Computed values

Q: What does HSE06+D3 give for ordered Hf₀.₅Zr₀.₅S₁.₇₅Se₀.₂₅ [P3m1, trigonal]?
A: The mean electron effective mass is 0.65 electron masses.

Task: estimate the DFT (PBEsol) result for LiO2Cl [Cmcm].
Answer: mean electron effective mass 1.63 electron masses

Task: estimate the HSE06 hybrid DFT result for ordered AgAl₀.₂₅Ga₀.₇₅Se₂ [C2, monoclinic] (constrained to the Ag₄AlGa₃S₈ lattice) (remark: doubtful: the cells may differ in a second way, such as a distortion that only some of them made, so their differences needn't come from the stated change).
Answer: mean electron effective mass 0.15 electron masses

Task: estimate the HSE06 hybrid DFT result for MgGeO₃ ilmenite (under uniaxial strain of +0.5% in the [0001] direction).
Answer: mean electron effective mass 0.35 electron masses

Q: What does r2SCAN meta-GGA give for BaGa2In2O7 [R32]?
A: The mean electron effective mass is 0.46 electron masses.

Task: estimate the HSE06+D3(BJ) result for C₂H₁₂Ga₂N₂ [P2₁/c, monoclinic] (under an applied pressure of 4 GPa).
Answer: mean electron effective mass 1.37 electron masses

Q: What does DFT (PBEsol) give for Mg₂HgS₂Te [Imm2, orthorhombic]?
A: The mean electron effective mass is 0.16 electron masses.

Q: What does DFT (PBEsol) give for Mg₄Zn₂S₃Te₃ [P3m1, trigonal] (under an applied pressure of 3 GPa)?
A: The mean electron effective mass is 0.21 electron masses.

Task: estimate the DFT-LDA result for C3I3As3 [R-3c] (at 3 GPa).
Answer: mean electron effective mass 0.44 electron masses

Task: estimate the r2SCAN meta-GGA result for HfSnO₄ [Pm, monoclinic] (remark: doubtful: the cells may differ in a second way, such as a distortion that only some of them made, so their differences needn't come from the stated change).
Answer: mean electron effective mass 0.33 electron masses

Q: What does DFT-LDA give for C₄H₆N₆Se₃ [C2/c, monoclinic] (remark: doubtful)?
A: The mean electron effective mass is 6.97 electron masses.

Task: estimate the HSE06+D3 result for CSe [Pnma, orthorhombic] (remark: doubtful).
Answer: mean electron effective mass 1.37 electron masses

Q: What does DFT (PBEsol) give for monoclinic FeNbO4 [P2/c]?
A: The mean electron effective mass is 2.70 electron masses.

Task: estimate the GLLB-SC result for In₄Ga₂Se₅S [P3m1, trigonal] (under an applied pressure of 2 GPa).
Answer: mean electron effective mass 0.13 electron masses

Task: estimate the HSE06+D3 result for C5H5FIN [P21/m] (remark: doubtful).
Answer: mean electron effective mass 2.39 electron masses

Q: What does mBJ give for α-O [C2/m] (at 4.5 GPa)?
A: The mean electron effective mass is 2.01 electron masses.

Q: What does WC give for MgCd₃Zn₂Se₆ [P3m1, trigonal]?
A: The mean electron effective mass is 0.09 electron masses.

Q: What does SCAN+rVV10 give for CoAlCl₆ [C2/c, monoclinic] (remark: doubtful)?
A: The mean electron effective mass is 4.64 electron masses.

Task: estimate the DFT-LDA result for NaLi₂LaP₂ [P3̄m1, trigonal].
Answer: mean electron effective mass 0.43 electron masses

Task: estimate the r²SCAN+D3(BJ)-ATM result for C4HN5 [P21/c] (+0.5% uniaxial strain along [100]).
Answer: mean electron effective mass 2.65 electron masses

Q: What does LAK give for Mg₅HgS₄Se₂ [P3m1, trigonal] ((112̄0)-plane biaxial strain: -4.5%)?
A: The mean electron effective mass is 0.28 electron masses.

Task: estimate the r²SCAN+D3(BJ) result for C₁₆H₁₂O₂Se₉ [P1̄, triclinic] (constrained to the C₁₆H₁₂O₂S₉ lattice).
Answer: mean electron effective mass 5.53 electron masses

Task: estimate the WC result for SrSiO3 [Pm-3m].
Answer: mean electron effective mass 0.33 electron masses

Task: estimate the DFT (PBEsol) result for RbMg₄Bi₃ [P4/mmm, tetragonal] (remark: doubtful).
Answer: mean electron effective mass 0.36 electron masses